DFT results

When double perovskite Ba2CaTeO6 is calculated with r²SCAN, the mass density is 6.01 g/cc, the ΔE vs. competing phases is -93 meV atom⁻¹ and the energy of cohesion is 5.18 eV/atom. In experiments on it, the density is 6.04 g/cm³ (perovskite-type, X-ray density).

When Zr4MoC5 (zirconium molybdenum carbide) in R-3m is calculated with r²SCAN, the mass density is 6.96 g/cc, the ΔE vs. competing phases is 53 meV atom⁻¹, the energy of cohesion is 7.43 eV/atom and the electronic density of states at the Fermi level N(EF) is 0.24 per eV per atom.

We ran r2SCAN+rVV10 on CdIn4As4Se in R3m and found that its mass density is 5.60 g/cc, its ΔE vs. competing phases is 8 meV atom⁻¹ and its energy of cohesion is 3.11 eV/atom.

When In2TeS4 in I4/m is calculated with r2SCAN+rVV10, the mass density is 4.51 g/cc, the ΔE vs. competing phases is 48 meV atom⁻¹ and the energy of cohesion is 3.38 eV/atom.

We ran r²SCAN on BiMgO3 (bismuth magnesium oxide) in R3 and found that its mass density is 7.43 g/cc, its ΔE vs. competing phases is 78 meV atom⁻¹ and its energy of cohesion is 4.26 eV/atom.

We ran r²SCAN on CaLaMgSbO6 in P2_1 (ISPIN = 1) and found that its mass density is 5.67 g/cc and its energy of cohesion is 5.58 eV/atom.

We ran r²SCAN on CaBe2P2 (calcium beryllium phosphide) in P-3m1 and found that its mass density is 2.49 g/cc, its ΔE vs. competing phases is -120 meV atom⁻¹ and its energy of cohesion is 4.15 eV/atom.

We ran r²SCAN on BaIn2Ge2 (barium indium germanide) in P-3m1 and found that its mass density is 5.97 g/cc, its ΔE vs. competing phases is 0 meV atom⁻¹, its energy of cohesion is 3.36 eV/atom and its electronic density of states at the Fermi level N(EF) is 0.07 per eV per atom.

We ran r²SCAN on RuNbO4 (ruthenium niobium oxide) in C2/m (ISPIN = 1) and found that its mass density is 6.43 g/cc, its energy of cohesion is 6.04 eV/atom and its electronic density of states at the Fermi level N(EF) is 0.514 per eV per atom.

We ran r2SCAN+U on Ba2Ti3O8 (barium titanium oxide) in C2/m and found that its mass density is 4.81 g/cc and its ΔE vs. competing phases is 70 meV atom⁻¹. As measured, Ba2Ti3O8 (phase not stated) has a density of 5.91 g/cm³.

We ran r²SCAN on Ca3BN3 in P4/mmm and found that its mass density is 2.82 g/cc, its ΔE vs. competing phases is -53 meV atom⁻¹ and its energy of cohesion is 5.10 eV/atom.

We ran r²SCAN on Ti5Si4 (titanium silicide) in P4_12_12 and found that its mass density is 4.30 g/cc, its ΔE vs. competing phases is -21 meV atom⁻¹, its energy of cohesion is 5.50 eV/atom and its electronic density of states at the Fermi level N(EF) is 0.60 per eV per atom. Experiment gives it a density of 4.25 g/cm³ (tetragonal).

We ran r²SCAN on Rb3AlO3 (rubidium aluminum oxide) in C2/m and found that its mass density is 4.04 g/cc, its ΔE vs. competing phases is -62 meV atom⁻¹ and its energy of cohesion is 4.16 eV/atom.

We ran r²SCAN on Mn3Ga2O8 in C2/m and found that its mass density is 5.11 g/cc, its ΔE vs. competing phases is 20 meV atom⁻¹ and its energy of cohesion is 4.98 eV/atom.

We ran r2SCAN+rVV10 on CuFe2GaTe4 (copper iron gallium telluride) in I-42m and found that its mass density is 5.77 g/cc, its ΔE vs. competing phases is 82 meV atom⁻¹ and its energy of cohesion is 3.51 eV/atom.

When RbZn4P3 in P4/mmm is calculated with LAK, the mass density is 4.29 g/cc and the ΔE vs. competing phases is -11 meV atom⁻¹.